* SrNbPSe2 [No. 123]: LAK (remark: doubtful) density of states N(E) averaged over approximately EF ± 0.2 eV 0.378 states/eV per atom
* PdNi2AuIn2 [Cmmm]: LDA (VWN) density of states N(E) averaged over approximately EF ± 0.2 eV 0.626 states/eV per atom
* SrCd3Ga2 [No. 191]: LDA density of states N(E) averaged over approximately EF ± 0.2 eV 0.319 states/eV per atom
* Mn2Co2Ni3 [Cmmm]: GGA-PBEsol (remark: not the ground state) density of states N(E) averaged over approximately EF ± 0.2 eV 1.219 states/eV per atom, spin polarisation in the vicinity of the Fermi level 13.21 %, maximum local spin moment 1.650 Bohr magnetons
* UMo4C4 [No. 87]: mBEEF density of states N(E) averaged over approximately EF ± 0.2 eV 0.768 states/eV per atom
* Ba3Ga2Ge2 [No. 71], (001)-plane biaxial strain: -1.2%: GGA-PBEsol density of states N(E) averaged over approximately EF ± 0.2 eV 0.487 states/eV per atom, total energy per atom referenced to zero strain 2.209 meV/atom, mean in-plane stress σ∥ (positive = tensile) -0.939 GPa
* HfWMn4 [No. 216], uniaxially strained by +1.5% along [111]: OFR2 (remark: doubtful: the average over energy may be far from the value at the Fermi level itself, and can even change the other way) density of states N(E) averaged over approximately EF ± 0.2 eV 1.565 states/eV per atom
* Ge4SiC [P3m1], at 5 GPa: GFN1-xTB (tight binding) density of states N(E) averaged over approximately EF ± 0.2 eV 0.137 states/eV per atom